wurtzite aluminum nitride [P6<sub>3</sub>mc], Zn-for-Al substitution complexed with a S-for-N substitution (Zn<sub>Al</sub>–S<sub>N</sub>), charge +1, spin 1/2, about Cs symmetry, nucleus: N with 4 Al at 1.89 to 1.90 Å, 2.91 Å from the atom with the most spin, mean of 2 alike by r²SCAN on HSE06 geometries (remark: in a test radical the isotropic part was over 25% off the all-electron value) => ¹⁴N Fermi contact hyperfine constant 3.62 MHz, ¹⁴N anisotropic hyperfine constant b (A∥ = a + 2b) 2.98 MHz